Computed values

MnPt3Sb8(0001) surface (space group No. 148), 11.1 Å thick | GAM (remark: not the ground state) | magnetic moment: 0.26 Bohr magnetons per atom
TaWS3Se (space group Cm), sheet, 2 layers | vdW-DF-cx | electronic density of states near the Fermi level (within about 0.2 eV): 0.484 states/eV per atom
CaLaCuTe3 (space group No. 11) | MACE-MPA-0 (machine-learned potential) | bulk modulus B: 31 GPa
MoAs2(110) surface (space group No. 12), 9.1 Å thick | DFT-HSE06 | E_vac − EF: 4.73 eV
InAlGa2As2P2 (space group No. 6) | GFN1-xTB (tight binding) | mixing enthalpy with respect to Pmm2 InGa3As2P2 and Pmm2 InAl3As2P2: -26.91 meV/atom
BeCd3Zn2Te6 (space group P1), neutral Li interstitial, 24-atom cell | DFT-r2SCAN | calculated width of the largest electronic gap close to EF: 1.631 eV | calculated HOMO-LUMO gap: 0.000 eV
Ba2MgRuO6 (space group No. 225), substitutional tin impurity at the magnesium site, on 1 of 4 sublattice sites | DFT-PBEsol (remark: not the ground state) | electronic density of states near the Fermi level (within about 0.4 eV): 0.332 states/eV per atom | near-EF spin polarization: 61.95 % | cell spin magnetic moment: 9.898 Bohr magnetons | maximum atom-resolved spin moment: 1.294 Bohr magnetons
Pd4Ag3, (101) slab, t_film ≈ 8 Å, surface ∥ parent {771}_cubic, outermost Ag → Au | optPBE-vdW | E_vac − EF: 5.06 eV
FeNi2(10-10) surface (space group No. 189), 5.9 Å thick | DFT-PBEsol | E_vac − EF: 4.93 eV
GeSe, substitutional aluminum impurity at the germanium site in a sheet, Al doping level: 3.7% | HISS (remark: doubtful) | conduction band minimum below the vacuum level: 3.30 eV
CuMnBiSe3 (space group No. 11) | DFT-r2SCAN (remark: not the ground state) | magnetic moment: 0.83 Bohr magnetons per atom
Sn3TeSe8 (space group No. 166) | r2SCAN+D3(BJ) | lattice constant a: 7.702 Å | lattice parameter c: 18.88 Å | density: 5.730 g/cm3 | average distance from each atom to its closest neighbor: 2.723 Å | mean interlayer spacing ⟨d⟩: 6.293 Å
LaRhAsF(101) surface (space group No. 129), 7.3 Å thick | PBEsol+DMFT | largest paramagnetic-state d-shell local moment at long times: 0.056 Bohr magnetons | maximum instantaneous local moment of a d shell: 1.205 Bohr magnetons
SrZn2P2 (space group I4/mmm) | DFT-r2SCAN | average electron effective mass: 0.27 mₑ
InGa3P3As (space group Amm2), Sn substituting for Ga (next to 1 As and 3 P), 1 in 12 | SevenNet-l3i5 (machine-learned potential) | energy of substitution: 0.70 eV
Sr6ZnIn (space group No. 12), substitutional yttrium impurity at the strontium site (12-fold site), on 1 of 24 sublattice sites | DFT-r2SCAN | energy of substitution: 0.90 eV